Crystal & Space group & Case & Functional & Remark & Result & experiment \\
\hline
Mo3S4 & No. 148 & S-site Br (Br_S) (3-fold site), 1 in 16 & GGA-PBEsol & - & theoretical largest gap near EF 0.310 eV; theoretical energy gap between occupied and unoccupied states 0.000 eV & undoped Mo3S4 (Mo6PbS8 type, R-3): band gap 0 eV (a metal, no gap) \\
W2TiSi2C5 & No. 160 & neutral W-on-Si antisite defect (W_Si) (site 1 of 2), 40-atom cell & HSE12s & - & average DOS within approximately ±0.4 eV of the Fermi level 0.274 states/eV per atom & - \\
Nb3W4Mo & No. 99 & (110) facet, 4.5 Å film & r2SCAN+D3(BJ)-ATM+SOC & doubtful: it includes the strain energy of another functional's geometry & E_surf 3.21 J m-2 & - \\
MnPt3 & No. 194 & (0001) facet, 6.8 Å film & HSEsol & - & average DOS within approximately ±0.2 eV of the Fermi level 0.372 states/eV per atom; spin polarization P close to the Fermi level 8.18 %; maximum local spin moment 4.448 Bohr magnetons & - \\
VMo2O8 & No. 164 & - & rev-vdW-DF2 & - & total magnetic moment per atom 0.09 μ_B/atom & - \\
Y10In3Te3 & P-62m & neutral In vacancy, 32-atom cell, from the pure elements & HSE & doubtful: it includes the strain energy of another functional's geometry & defect formation enthalpy ΔHf 3.12 eV & - \\
Pd5S2 & No. 2 & neutral vacant Pd site (Va_Pd) (3-fold site), 28-atom cell, S-rich & r²SCAN & - & defect formation enthalpy ΔHf 0.12 eV & - \\
Au4InSn2 & No. 55 & (010) facet, 5.2 Å film & LDA & doubtful & average DOS within approximately ±0.2 eV of the Fermi level 0.400 states/eV per atom & - \\
BeZnGe2As4 & No. 121 & (100) facet, 11.1 Å film & r²SCAN & - & E_vac − EF 4.62 eV & - \\
ordered GaSe0.5S0.5 & No. 10 & - & rVV10 & - & effective mass of electrons 0.11 m_0 & - \\
ScInMn2O6 & No. 146 & In-site Ge (Ge_In), 1 in 4 & r²SCAN & - & theoretical largest gap near EF 0.546 eV; theoretical energy gap between occupied and unoccupied states 0.000 eV & - \\
Ti4C3O & No. 221 & - & r²SCAN & - & E_f -1.52 eV per atom & - \\
ordered HgSe0.25S0.75 & No. 8 & - & Stillinger-Weber (force field) & - & bulk modulus K 64 GPa & - \\
Ba2Cu2SO3 & Fmmm & - & HSE & - & bulk modulus K 84 GPa & - \\
NiCuZnAl & P4mm & Sn substituting for Al, 1 in 8 & WC & - & average DOS within approximately ±0.4 eV of the Fermi level 0.348 states/eV per atom & - \\
UPAs & No. 129 & (100) facet, 7.6 Å film & r²SCAN & - & average DOS within approximately ±0.2 eV of the Fermi level 0.839 states/eV per atom; spin polarization P close to the Fermi level 46.06 %; maximum local spin moment 1.803 Bohr magnetons & - \\